## WGeSi (Cmmm)
HISS+SOC results
computed band gap: 0.00 eV

## MnCu4Se4 (I-42m), under 8 GPa pressure
HSE06 results
computed band gap: 0.00 eV

## ZnAsP (Cm), on the lattice of HgAsP
HSE06 results
computed band gap: 0.52 eV

## Ni5Li (P4/mmm)
HSEsol results
computed band gap: 0.00 eV